Compound & Space group & experiment & Method & Density ρ [g/cm3] & Energy relative to competing phases [meV per atom] & Cohesive energy (E_coh) [eV atom⁻¹] \\
\hline
Ca₂NCl & R3̄m, rhombohedral & - & DFT (r2SCAN) & 2.84 & -135 & 4.39 \\
Tl₂Sn₂S₅ & C2/c, monoclinic & density 5.73 g/cm³ (monoclinic, calculated from lattice parameters, X-ray) & r²SCAN+rVV10 & 5.72 & 9 & 3.49 \\